Calculated properties

Cu in place of one Ni atom 4.0 Å below the Ni/Si-terminated NiSi(111) surface, axes b < a < c | RPBE on rescaled rev-vdW-DF2 geometries (remark: the same calculation in rev-vdW-DF2 missed its lab check on pure metals) | reaction energy for substituting Cu for Ni, consuming solid Cu and forming ferromagnetic solid Ni: 1.23 eV
one iodine atom incorporated on the rhodium sublattice of RhAl at 2.3 Å below the Al/Rh-terminated (110) face | r2SCAN+rVV10 on rescaled rev-vdW-DF2 geometries (remark: the same calculation in rev-vdW-DF2 missed its lab check on pure metals; metastable, as a structure with a displaced host atom lies over 1 eV lower) | I_Rh defect formation energy with chemical potentials fixed by gas-phase HI minus ½ H2 for I and the elemental solid for Rh: 6.20 eV | segregation energy relative to the equivalent site 4.3 Å below the surface (negative if this site is favored): -1.49 eV
one Si-for-Al substitution 5.7 Å deep in NiAl(100) with Al termination | RPBE on rescaled rev-vdW-DF2 geometries (remark: the same calculation in rev-vdW-DF2 missed its lab check on pure metals; the clean slab may be magnetic) | energy to replace one aluminum atom with silicon using the elemental solids as reservoirs: 0.39 eV
S_Cu defect 3.5 Å beneath the Al-terminated (001) surface of θ-CuAl2, S relaxes off the site | rev-vdW-DF2 (remark: this method missed its lab check on pure metals; a host atom moved far off its site) | E_sub (S from H2S(g) − H2(g), Cu to Cu(s)): 1.12 eV
Si in place of one Cu atom 2.5 Å below the Cu(110) surface | BEEF-vdW on rescaled rev-vdW-DF2 geometries (remark: the same calculation in rev-vdW-DF2 missed its lab check on pure metals) | energy to replace one copper atom with silicon using the elemental solids as reservoirs: -0.10 eV | segregation energy relative to the equivalent site 3.7 Å below the surface (negative if this site is favored): 0.03 eV
Co/Si-terminated CoSi(100) with one Co atom 0.1 Å below the surface replaced by Si | rev-vdW-DF2 (remark: this method missed its lab check on pure metals; the clean slab may be magnetic; run without spin, though it may be magnetic) | reaction energy for substituting Si for Co, consuming solid Si and forming ferromagnetic solid Co: 0.54 eV
Al-terminated Al3Ti(110) with one Ti atom 1.3 Å below the surface replaced by Mg | RPBE on rescaled rev-vdW-DF2 geometries (remark: the same calculation in rev-vdW-DF2 missed its lab check on pure metals) | energy to replace one titanium atom with magnesium using the elemental solids as reservoirs: 1.52 eV | segregation energy relative to the equivalent site 4.0 Å below the surface (negative if this site is favored): 0.04 eV
one Ta-for-Si substitution 4.4 Å deep in tetragonal WSi2(112) with Si termination | RPBE on rescaled rev-vdW-DF2 geometries (remark: the same calculation in rev-vdW-DF2 missed its lab check on pure metals) | energy to replace one silicon atom with tantalum using the elemental solids as reservoirs: 1.51 eV
Sc-terminated ScSi(010) with one Si atom 2.1 Å below the surface replaced by O, axes c < a < b, O relaxes off the site | RPBE on rescaled rev-vdW-DF2 geometries (remark: the same calculation in rev-vdW-DF2 missed its lab check on pure metals) | E_sub (O from H2O(g) − H2(g), Si to Si(s)): 0.36 eV | segregation energy relative to the equivalent site 5.4 Å below the surface (negative if this site is favored): -0.10 eV
Br in place of one Ru atom 4.2 Å below the Ru(0001) surface | r2SCAN+rVV10 on rescaled rev-vdW-DF2 geometries (remark: the same calculation in rev-vdW-DF2 missed its lab check on pure metals) | Br_Ru defect formation energy with chemical potentials fixed by gas-phase HBr minus ½ H2 for Br and the elemental solid for Ru: 4.54 eV
substitutional Si impurity at a lattice site 1.8 Å beneath the (100) surface of Ir | rev-vdW-DF2 (remark: this method missed its lab check on pure metals; the real surface reconstructs, unlike this one) | energy to replace one iridium atom with silicon using the elemental solids as reservoirs: -0.43 eV | segregation energy relative to the equivalent site 3.8 Å below the surface (negative if this site is favored): -0.30 eV
S in place of one Ni atom 0.7 Å below the Si-terminated NiSi2(111) surface, S relaxes off the site | BEEF-vdW on rescaled rev-vdW-DF2 geometries (remark: the same calculation in rev-vdW-DF2 missed its lab check on pure metals) | substitutional incorporation energy of S from H2S gas, with H2 released and the displaced Ni placed in ferromagnetic solid Ni: 0.84 eV | segregation energy relative to the equivalent site 3.8 Å below the surface (negative if this site is favored): -3.05 eV
Ge in place of one Mo atom 0.7 Å below the Mo(111) surface | rev-vdW-DF2 (remark: this method missed its lab check on pure metals) | energy to replace one molybdenum atom with germanium using the elemental solids as reservoirs: -0.94 eV | segregation energy relative to the equivalent site 5.2 Å below the surface (negative if this site is favored): -1.36 eV
Si-terminated C54-TiSi2(111) with one Ti atom 4.7 Å below the surface replaced by Pt, axes a < b < c | r2SCAN+rVV10 on rescaled rev-vdW-DF2 geometries (remark: the same calculation in rev-vdW-DF2 missed its lab check on pure metals; the clean surface is partly reconstructed) | energy to replace one titanium atom with platinum using the elemental solids as reservoirs: 1.55 eV
I in place of one Mo atom 4.6 Å below the Si-terminated hexagonal MoSi2(10-11) surface | BEEF-vdW on rescaled rev-vdW-DF2 geometries (remark: the same calculation in rev-vdW-DF2 missed its lab check on pure metals; metastable, as a structure with a displaced host atom lies lower) | I_Mo defect formation energy with chemical potentials fixed by gas-phase HI minus ½ H2 for I and the elemental solid for Mo: 7.69 eV
one germanium atom incorporated on the silicon sublattice of CoSi2 at 3.8 Å below the Co/Si-terminated (110) face | RPBE on rescaled rev-vdW-DF2 geometries (remark: the same calculation in rev-vdW-DF2 missed its lab check on pure metals) | energy to replace one silicon atom with germanium using the elemental solids as reservoirs: 0.72 eV
Ru in place of one Rh atom 2.2 Å below the Rh(111) surface | rev-vdW-DF2 (remark: this method missed its lab check on pure metals) | energy to replace one rhodium atom with ruthenium using the elemental solids as reservoirs: -0.08 eV | segregation energy relative to the equivalent site 4.3 Å below the surface (negative if this site is favored): -0.10 eV
Si-terminated NbSi2(10-12) with one Nb atom 3.3 Å below the surface replaced by Ag | rev-vdW-DF2 (remark: this method missed its lab check on pure metals) | energy to replace one niobium atom with silver using the elemental solids as reservoirs: 3.15 eV | segregation energy relative to the equivalent site 4.1 Å below the surface (negative if this site is favored): -0.35 eV
one Ge-for-Si substitution 0.4 Å deep in TaSi2(10-12) with Si termination | BEEF-vdW on rescaled rev-vdW-DF2 geometries (remark: the same calculation in rev-vdW-DF2 missed its lab check on pure metals) | energy to replace one silicon atom with germanium using the elemental solids as reservoirs: -0.20 eV | segregation energy relative to the equivalent site 4.2 Å below the surface (negative if this site is favored): -0.78 eV
Nb in place of one Al atom in the top plane of the Al/Sc-terminated Al3Sc(111) surface | RPBE on rescaled rev-vdW-DF2 geometries (remark: the same calculation in rev-vdW-DF2 missed its lab check on pure metals) | energy to replace one aluminum atom with niobium using the elemental solids as reservoirs: 1.45 eV | segregation energy relative to the equivalent site 4.9 Å below the surface (negative if this site is favored): 0.38 eV
Mo on Zr's site in amorphous Ni50Zr50, mean over sites | PBEsol on r2SCAN geometries (remark: not checked against measurements; a learned potential made the glass; only 2 sites gave a value) | substitution energy relative to bulk Mo and bulk Zr: 0.81 eV
one silicon atom incorporated on the ruthenium sublattice of RuAl at 2.1 Å below the Al/Ru-terminated (110) face | rev-vdW-DF2 (remark: this method missed its lab check on pure metals) | energy to replace one ruthenium atom with silicon using the elemental solids as reservoirs: -0.04 eV | segregation energy relative to the equivalent site 4.2 Å below the surface (negative if this site is favored): -0.79 eV
As_Si defect 5.1 Å beneath the Si/Ti-terminated (0001) surface of Ti5Si3 | RPBE on rescaled rev-vdW-DF2 geometries (remark: the same calculation in rev-vdW-DF2 missed its lab check on pure metals) | substitutional incorporation energy (As source: gaseous AsH3 minus 3/2 H2, Si sink: crystalline Si): -0.68 eV
single C-for-Pd substitution in the uppermost atomic plane of Pd(100), C relaxes off the site | BEEF-vdW on rescaled rev-vdW-DF2 geometries (remark: the same calculation in rev-vdW-DF2 missed its lab check on pure metals) | substitutional incorporation energy (C supplied by gaseous CH4 minus 2 H2, displaced Pd going to crystalline Pd): 1.92 eV | segregation energy relative to the equivalent site 3.9 Å below the surface (negative if this site is favored): -0.54 eV